Computed values

| crystal | symmetry | method | net spin moment [μB/atom] |
|---|---|---|---|
| Zn2Ti3O8 | P63mc | r2SCANh | 0.00 |